Computed values

Within PBEsol, ordered Ta₀.₇₅Nb₀.₂₅AsP [P1] is found to have a formation enthalpy of -0.65 eV/atom. Lu₂Si₂Se₇ [C2/m] was studied in HSE06, where its m_e* equals 0.30 m₀. Sc₃Pb₂ [R3̄m] was studied in r2SCAN, where its minimum optical phonon frequency ω_min at the Γ point (imaginary modes negative) equals 19.15 cm⁻¹. Within PET-OMat-S (machine-learned potential), ordered Cd₀.₆Hg₀.₄Se [R3m] (under biaxial strain of -0.5% in the (101̄0) plane) is found to have a mean atomic volume of 30.1 Å³/atom. Within r2SCAN, MoNi₂Al₃ [P4/mmm] is found to have a density of 6.331 g/cm^3, an average distance from each atom to its closest neighbor of 2.519 Å, a unit cell dimension a of 2.764 Å, a length of lattice vector c of 10.10 Å and a mean distance d_avg of the 12 nearest atoms from the Mo site of 2.800 Å. Within r2SCAN, Ca2Sn3O8 [C2/m] (+2% uniaxial strain along [010], other dimensions held) is found to have a minimum optical phonon frequency ω_min at the Γ point (imaginary modes negative) of 121.0 cm⁻¹, an average ε_∞ of 3.463 and an orientationally averaged refractive index in the long-wavelength limit of 1.861. ordered LiSrP₀.₅As₀.₅ [P6̄m2] was studied in PBEsol, where its formation enthalpy equals -1.01 eV/atom. Within PBEsol, Mg2LuNbO6 [R3] is found to have a stiffness matrix element C33 of 233.4 GPa, a stiffness matrix element C44 of 78.52 GPa, a VRH Poisson's ratio of 0.279, a longitudinal sound speed in the polycrystalline material of 6.519 km s⁻¹, a polycrystalline transverse sound velocity of 3.607 km s⁻¹ and a Debye characteristic temperature from elastic data of 531.9 K. Within PBEsol, Cu₂Ag₅ [C2/m] is found to have a Debye characteristic temperature from elastic data of 241.0 K. Within PBEsol, V2WGe2Si4 [C222] is found to have a bulk modulus K of 188 GPa. Within HSE06, Pt2Pd2Mg [Immm] is found to have a density of states within about 0.2 eV of the Fermi energy of 0.489 states/eV per atom. Within PBEsol, Pb4ZnS4Te [Imm2] (remark: without LO-TO splitting) is found to have a highest Γ-point phonon frequency of 248 cm⁻¹.